First-principles data

(100) Ca6Zn5Sn surface (space group Immm), d_slab = 7.7 Å by LDA => density of states within about 0.2 eV of the Fermi level 0.697 states/eV per atom
(110) Ti3Ru2 surface (space group P4/mmm), d_slab = 4.3 Å by vdW-DF-cx => density of states within about 0.2 eV of the Fermi level 0.769 states/eV per atom
(11-20) SnGe3 surface (space group R3m), film thickness: 4.2 Å, termination: H by LDA => calculated band gap 1.66 eV
CoNiB2 (space group C2/m) by PET-OMat-S (machine-learned potential) => volume 7.9 Å³/atom
C15 TaV2 (space group Fd-3m), Sc_{Ta} defect, 1 in every 8 substituted by PET-OMat-S (machine-learned potential) => substitution energy 1.53 eV
Mg2Cd2STe3 (space group Cm), (010) surface, 4.4 Å film by HSE06 => calculated smallest direct gap 3.308 eV
CuAg3Al4O8 (space group R-3m) by MACE-MPA-0 (machine-learned potential) => bulk modulus 162 GPa
pyrochlore Lu2Zr2O7 (space group Fd-3m) by HSE06 => onset of strong absorption (10 per μm) 5.896 eV, reflectance at 589 nm 12.04 %, refractive index at 589 nm 2.062, extinction coefficient at 589 nm 0.000, refractive index at 193 nm 2.653, extinction coefficient at 193 nm 0.325